Calculated properties

| compound | theory | remark | result |
|---|---|---|---|
| orthorhombic Sb2S3(101) grown on rhombohedral KLaS2(10-11) | r²SCAN+rVV10 | - | work of separation (WoS) 0.49 J/m²; shortest film–substrate distance 2.44 Å; interface dipole potential 1.79 eV |
| ζ-Fe2N-type V2C(110) grown on monoclinic ZrS3(001) | r²SCAN+rVV10 | this method failed a lab check: work of separation | work of separation (WoS) 4.36 J/m² |
| CsCl-type YAg(110) grown on orthorhombic BaPdS2(110) | r²SCAN+rVV10 | this method failed a lab check: work of separation | work of separation (WoS) 2.25 J/m² |
| orthorhombic Pd3S(110) grown on rhombohedral TiNb3O6(10-11) | r²SCAN+rVV10 | this method failed a lab check: work of separation | work of separation (WoS) 1.18 J/m² |
| C2/m Ta2Te3(20-1) on P-3m1 Pr2O2Se(0001) | r²SCAN+rVV10 | this method failed a lab check: work of separation | work of separation (WoS) 0.35 J/m² |
| L12 VRh3(100) grown on loellingite FeAs2(101) | r²SCAN+rVV10 | this method failed a lab check: work of separation | work of separation (WoS) 4.16 J/m² |
| rhombohedral AgInO2(01-12) grown on tetragonal Sr3SiO5(101) | r²SCAN+rVV10 | - | work of separation (WoS) 1.21 J/m²; shortest film–substrate distance 2.12 Å; interface dipole potential 0.79 eV |
| P-62m Pd2Si(0001) on I4/mmm WSi2(101) | r²SCAN+rVV10 | - | work of separation (WoS) 3.08 J/m²; shortest film–substrate distance 2.28 Å; work function of Pd2Si minus that of WSi2 -0.52 eV |